- interstitial H near the SiO2/Si0.75Ge0.25(110) interface, with Si0.75Ge0.25 strained to match Si, depth 2.2 Å in Si0.75Ge0.25 (interface 1), 2-fold Si coordination for q = +1, 1-fold for q = -1: HSE06 (remark: one site in one model; this method missed its lab check) vertical level above valence band of Si0.75Ge0.25 (charge 0 to -1) 1.08 eV, relaxation energy after the vertical transition (charge 0 to -1) 0.42 eV, vertical level above valence band of Si0.75Ge0.25 (charge -1 to 0) 0.18 eV, relaxation energy after the vertical transition (charge -1 to 0) 0.48 eV, mass-weighted displacement ΔQ between the charge states (0/-1) 3.5 amu^½ Å